{"formula": "SiBCNH₃Cl₅", "sg": "P2₁/m", "xc": "r2SCAN+rVV10 shifted to the HSE06 gap", "onset of direct absorption at 1 per μm [eV]": 6.49, "computed onset above band gap [eV]": 0.21, "onset of direct absorption at 10 per μm [eV]": 6.49, "direct absorption at 589 nm [per μm]": 0.00, "efficiency of an ideal solar cell 0.5 μm thick by direct absorption [%]": 0.0}
{"formula": "Rb₄H₄Te₂O₁₀·10H₂O", "sg": "P1̄", "xc": "r2SCAN", "computed band gap [eV]": 4.04}
{"formula": "Sr2TiPt4Ge3", "sg": "P-4m2", "xc": "r2SCAN", "log moment slope with log volume": 1.68, "hydrostatic bulk modulus [GPa]": 113}
{"formula": "La₂Al₃Ge", "sg": "Pmm2", "xc": "r2SCAN", "mean Bader charge (La) [e]": 1.37, "mean Bader charge (Al) [e]": -0.17, "mean Bader charge (Ge) [e]": -2.22}
{"formula": "PbSF", "sg": "Cmce", "xc": "r2SCAN+rVV10", "electrons per atom (filled shells, F 2p)": 5.6, "band centre from the valence band top (filled shells, F 2p) [eV]": -5.33}
{"formula": "Cu₃Cr₄(PO₄)₆", "sg": "P1̄", "xc": "r2SCAN+U", "electrons per atom (filled shells, Cu 3d)": 9.2, "band centre from the valence band top (filled shells, Cu 3d) [eV]": -3.96, "electrons per atom (filled shells, Cr 3d)": 4.0, "band centre from the valence band top (filled shells, Cr 3d) [eV]": -2.50, "electrons per atom (filled shells, P 3p)": 1.0, "band centre from the valence band top (filled shells, P 3p) [eV]": -6.05}
{"formula": "ordered Rb₀.₅K₀.₅PtO₂", "sg": "Amm2", "xc": "r2SCAN", "field gradient Vzz (Rb) [×10²¹ V/m²]": -2.51, "field gradient's asymmetry (Rb)": 0.31, "quadrupole coupling size (Rb) [MHz]": 8.12, "highest NQR line (Rb) [MHz]": 4.12, "field gradient Vzz (K) [×10²¹ V/m²]": -1.09, "field gradient's asymmetry (K)": 0.20}
{"formula": "SrNiAgGe", "sg": "P4/nmm", "xc": "r2SCAN", "mean Bader charge (Sr) [e]": 1.36, "mean Bader charge (Ni) [e]": -0.28, "mean Bader charge (Ag) [e]": -0.46, "mean Bader charge (Ge) [e]": -0.62}
{"formula": "HfZrNiSi2", "sg": "C2/m", "xc": "r2SCAN", "absorption of a small sphere in water (400 to 700 nm) [μm²/μm³]": 14, "absorption of a small sphere in water (700 to 1350 nm) [μm²/μm³]": 5.1}
{"formula": "Rb2InTiCl6", "sg": "P21/c", "xc": "r2SCAN+U+rVV10", "electrons per atom (filled shells, Rb 4p)": 6.0, "band centre from the valence band top (filled shells, Rb 4p) [eV]": -10.19, "electrons per atom (filled shells, In 5s)": 1.9, "band centre from the valence band top (filled shells, In 5s) [eV]": -2.20, "electrons per atom (filled shells, In 5p)": 0.8, "electrons per atom (filled shells, Ti 3d)": 2.4}
{"formula": "SrCa₇Mn₆Cr₂O₂₃", "sg": "P1", "xc": "r2SCAN+U", "formation energy [eV per atom]": -2.57}
{"formula": "KC3O4N3", "sg": "C2/m", "xc": "r2SCAN", "electrons per atom (filled shells, K 3p)": 6.0, "band centre from the valence band top (filled shells, K 3p) [eV]": -12.28, "electrons per atom (filled shells, C 2p)": 2.4, "band centre from the valence band top (filled shells, C 2p) [eV]": -5.62, "electrons per atom (filled shells, O 2p)": 4.4, "band centre from the valence band top (filled shells, O 2p) [eV]": -4.05}
{"formula": "Mg4TeSe2S", "sg": "P-4m2", "xc": "r2SCAN+rVV10", "distance to the next valence band [eV]": 0.76}
{"formula": "Pd₃Zn", "sg": "I4/mmm", "xc": "r2SCAN", "colour CIELAB (L*)": 83, "colour CIELAB (a*)": 0.00, "colour CIELAB (b*)": 3, "colour CIELAB (C*)": 3}
{"formula": "V6PdGa", "sg": "Pm-3", "xc": "r2SCAN", "log moment slope with log volume": 5.50, "hydrostatic bulk modulus [GPa]": 155}
{"formula": "Ba₆Te₃Se₂S", "sg": "C2/m", "xc": "r2SCAN+rVV10", "gap slope with pressure [meV/GPa]": -53.6, "computed gap slope with log volume [eV]": 1.97, "computed least direct gap slope with log volume [eV]": 1.85, "hydrostatic bulk modulus [GPa]": 36.8}